Simulation summary

| Formula | Symmetry | Method | Result |
|---|---|---|---|
| FrTiTe2 | C2/c, No. 15 | r2SCAN+rVV10 | main component V_zz of the EFG tensor at Fr 5.62 ×10²¹ V/m²; Fr quadrupolar asymmetry parameter η_Q 0.79; main component V_zz of the EFG tensor at Ti -3.38 ×10²¹ V/m²; Ti quadrupolar asymmetry parameter η_Q 0.14; magnitude of C_Q(Ti) 20.2 MHz; highest ν_NQR(Ti) 4.31 MHz |
| SrCoF6 | C2/m, No. 12 | r2SCAN+U | main component V_zz of the EFG tensor at Sr -0.92 ×10²¹ V/m²; Sr quadrupolar asymmetry parameter η_Q 0.93; magnitude of C_Q(Sr) 6.76 MHz; highest ν_NQR(Sr) 1.04 MHz; main component V_zz of the EFG tensor at Co 13.2 ×10²¹ V/m²; Co quadrupolar asymmetry parameter η_Q 0.70 |
| SrInBi | P3m1 | r2SCAN+rVV10 | main component V_zz of the EFG tensor at Sr 2.50 ×10²¹ V/m²; Sr quadrupolar asymmetry parameter η_Q 0.00; magnitude of C_Q(Sr) 18.4 MHz; highest ν_NQR(Sr) 3.07 MHz; main component V_zz of the EFG tensor at In -6.76 ×10²¹ V/m²; In quadrupolar asymmetry parameter η_Q 0.00 |
| Rb2YbTe2 | Ibam, No. 72 | r2SCAN+rVV10 | main component V_zz of the EFG tensor at Rb -2.86 ×10²¹ V/m²; Rb quadrupolar asymmetry parameter η_Q 0.04; magnitude of C_Q(Rb) 9.22 MHz; highest ν_NQR(Rb) 4.61 MHz; main component V_zz of the EFG tensor at Te 2.11 ×10²¹ V/m²; Te quadrupolar asymmetry parameter η_Q 0.15 |
| V4C | I41/amd | r2SCAN meta-GGA | main component V_zz of the EFG tensor at V -7.08 ×10²¹ V/m²; V quadrupolar asymmetry parameter η_Q 0.87; magnitude of C_Q(V) 8.91 MHz; highest ν_NQR(V) 1.75 MHz; main component V_zz of the EFG tensor at C 1.27 ×10²¹ V/m²; C quadrupolar asymmetry parameter η_Q 0.00 |
| Y2Sn3 | P4/m, No. 83 | r2SCAN meta-GGA | main component V_zz of the EFG tensor at Y -2.66 ×10²¹ V/m²; Y quadrupolar asymmetry parameter η_Q 0.27 |
| EuCuCmTe3 | Cmcm, No. 63 | r2SCAN+rVV10 | main component V_zz of the EFG tensor at Eu -6.18 ×10²¹ V/m²; Eu quadrupolar asymmetry parameter η_Q 0.26; magnitude of C_Q(Eu) 135 MHz; highest ν_NQR(Eu) 39.9 MHz; main component V_zz of the EFG tensor at Cu -0.71 ×10²¹ V/m²; Cu quadrupolar asymmetry parameter η_Q 1 |
| K3AuO | Pm-3m | r2SCAN+rVV10 | main component V_zz of the EFG tensor at K -9.04 ×10²¹ V/m²; K quadrupolar asymmetry parameter η_Q 0.00; magnitude of C_Q(K) 13.2 MHz; highest ν_NQR(K) 6.59 MHz; main component V_zz of the EFG tensor at Au 0.00 ×10²¹ V/m²; main component V_zz of the EFG tensor at O 0.00 ×10²¹ V/m² |
| RbPaBi2 | R-3m, No. 166 | r2SCAN+rVV10 | main component V_zz of the EFG tensor at Bi 11.4 ×10²¹ V/m²; Bi quadrupolar asymmetry parameter η_Q 0.00; magnitude of C_Q(Bi) 117 MHz; highest ν_NQR(Bi) 19.4 MHz |
| RbAgZnSe2 | Cmme, No. 67 | r2SCAN+rVV10 | main component V_zz of the EFG tensor at Rb 1.56 ×10²¹ V/m²; Rb quadrupolar asymmetry parameter η_Q 0.99; magnitude of C_Q(Rb) 5.04 MHz; highest ν_NQR(Rb) 2.90 MHz; main component V_zz of the EFG tensor at Ag -20.6 ×10²¹ V/m²; Ag quadrupolar asymmetry parameter η_Q 0.38 |
| C6H14Mo2N2O8S4Zn | P2_1, No. 4 | r2SCAN+rVV10 | main component V_zz of the EFG tensor at Zn -5.38 ×10²¹ V/m²; Zn quadrupolar asymmetry parameter η_Q 0.52; magnitude of C_Q(Zn) 15.9 MHz; highest ν_NQR(Zn) 4.54 MHz |
| Ni2Pd8Ag | C2/m, No. 12 | r2SCAN meta-GGA | main component V_zz of the EFG tensor at Ni 2.62 ×10²¹ V/m²; Ni quadrupolar asymmetry parameter η_Q 0.78; magnitude of C_Q(Ni) 10.2 MHz; highest ν_NQR(Ni) 5.62 MHz; main component V_zz of the EFG tensor at Ag 0.92 ×10²¹ V/m²; Ag quadrupolar asymmetry parameter η_Q 0.62 |
| NbFe4P2 | P4_2/mnm, No. 136 | r2SCAN meta-GGA | main component V_zz of the EFG tensor at P 1.76 ×10²¹ V/m²; P quadrupolar asymmetry parameter η_Q 0.19 |
| SrIrAl | P4/nmm | r2SCAN meta-GGA | main component V_zz of the EFG tensor at Sr 1.33 ×10²¹ V/m²; Sr quadrupolar asymmetry parameter η_Q 0.00; magnitude of C_Q(Sr) 9.84 MHz; highest ν_NQR(Sr) 1.64 MHz; main component V_zz of the EFG tensor at Al -0.46 ×10²¹ V/m²; Al quadrupolar asymmetry parameter η_Q 0.00 |
| SrZn12 | I4/mmm | r2SCAN meta-GGA | main component V_zz of the EFG tensor at Sr 1.70 ×10²¹ V/m²; Sr quadrupolar asymmetry parameter η_Q 0.00; magnitude of C_Q(Sr) 12.6 MHz; highest ν_NQR(Sr) 2.10 MHz |
| RbLiPuBr5 | C2/c | r2SCAN+U | main component V_zz of the EFG tensor at Rb 4.20 ×10²¹ V/m²; Rb quadrupolar asymmetry parameter η_Q 0.22; magnitude of C_Q(Rb) 13.6 MHz; highest ν_NQR(Rb) 6.83 MHz; main component V_zz of the EFG tensor at Li 0.024 ×10²¹ V/m²; Li quadrupolar asymmetry parameter η_Q 0.95 |